Calculated properties

According to HSE06 on r²SCAN geometries, a Zn atom (bonded to 4 O; 2.87 Å from the defect) at interstitial H (charge -1; as H on metal; nearest metals Ga at 1.6 Å, In at 2.5 Å, In at 2.5 Å, Zn at 2.6 Å and Ga at 2.6 Å) in InGaZnO4 in a low-density amorphous state at 5.53 g/cm³ (remark: such values missed their lab check; a learned potential made the glass; usually not the lowest form at this charge; the sign means little, as η is near 1) has a quadrupole coupling C_Q of ⁶⁷Zn of -23.4 MHz.